First-principles data

Ag2TiO3 (C2/c)
functional: r2SCAN shifted to the HSE06 gap
refractive index in the long-wavelength limit: 2.38
optical dielectric constant: 5.65
index of refraction at 589 nm: 2.51
long-wavelength Δn: 0.064
optical anisotropy Δn (589 nm): 0.095
direct absorption onset at α = 1 μm⁻¹: 3.10 eV

Ca3Ga2P4 (C2/c, #15)
functional: r2SCAN shifted to the HSE06 gap
refractive index in the long-wavelength limit: 2.92
optical dielectric constant: 8.52
index of refraction at 589 nm: 3.32
long-wavelength Δn: 0.195
optical anisotropy Δn (589 nm): 0.300
direct absorption onset at α = 1 μm⁻¹: 2.36 eV

C13H5F5O2 (P21)
functional: r2SCAN+rVV10 shifted to the HSE06 gap
refractive index in the long-wavelength limit: 1.94
optical dielectric constant: 3.77
index of refraction at 589 nm: 2.19
long-wavelength Δn: 0.053
optical anisotropy Δn (589 nm): 0.291
V-number: 2.9

GaTeI (Pmn2_1, #31)
functional: r2SCAN shifted to the HSE06 gap with spin–orbit coupling
refractive index in the long-wavelength limit: 2.59
optical dielectric constant: 6.70
index of refraction at 589 nm: 2.92
long-wavelength Δn: 0.068
optical anisotropy Δn (589 nm): 0.196
direct absorption onset at α = 1 μm⁻¹: 2.31 eV